Compound  Symmetry  System  Functional  Result
nickel monosilicide  Pnma  V_Si–N complex, N with 2 Si and 2 Ni neighbors, one Ni leaving its site to form the antisite Ni_Si  DFT-r2SCAN  ħω_min of the three N normal modes (frozen host) 66 meV; N LVM energy (middle of 3 modes, fixed host) 73 meV; energy of the highest of the three local vibrational modes of N in a frozen host lattice 93 meV
purple plague  Fm-3m  V_Au–N complex, nearest neighbors of N: 4 Al  DFT-r2SCAN  ħω_min of the three N normal modes (frozen host) 35 meV; N LVM energy (middle of 3 modes, fixed host) 63 meV; energy of the highest of the three local vibrational modes of N in a frozen host lattice 63 meV
titanium  P63/mmc  nitrogen interstitial, N at its preferred site, with 6 Ti in its coordination shell  DFT-r2SCAN  ħω_min of the three N normal modes (frozen host) 67 meV; N LVM energy (middle of 3 modes, fixed host) 67 meV; energy of the highest of the three local vibrational modes of N in a frozen host lattice 68 meV
rhodium aluminide  Pm-3m  V_Rh–N complex, N with 4 Al and 1 Rh neighbors  DFT-r2SCAN  ħω_min of the three N normal modes (frozen host) 62 meV; N LVM energy (middle of 3 modes, fixed host) 68 meV; energy of the highest of the three local vibrational modes of N in a frozen host lattice 68 meV
ruthenium  P63/mmc  nitrogen interstitial, N at its preferred site, with 6 Ru in its coordination shell  DFT-r2SCAN  ħω_min of the three N normal modes (frozen host) 52 meV; N LVM energy (middle of 3 modes, fixed host) 68 meV; energy of the highest of the three local vibrational modes of N in a frozen host lattice 68 meV
tungsten  Im-3m  nitrogen interstitial, N at its preferred site, with 6 W in its coordination shell  DFT-r2SCAN  ħω_min of the three N normal modes (frozen host) 46 meV; N LVM energy (middle of 3 modes, fixed host) 46 meV; energy of the highest of the three local vibrational modes of N in a frozen host lattice 115 meV
Fe  Im-3m  N migration by the interstitial mechanism, ferromagnetic, at the highest saddle for diffusion in three dimensions, N next to 4 Fe  RPBE  energy ħω of the lower of the two N modes transverse to the diffusion path (frozen lattice) 78 meV; higher vibrational energy ħω of N perpendicular to the migration path (host atoms fixed) 78 meV
iridium monosilicide  Pnma  V_Ir–N complex, N with 3 Si and 1 Ir neighbors  DFT-r2SCAN  ħω_min of the three N normal modes (frozen host) 71 meV; N LVM energy (middle of 3 modes, fixed host) 71 meV; energy of the highest of the three local vibrational modes of N in a frozen host lattice 80 meV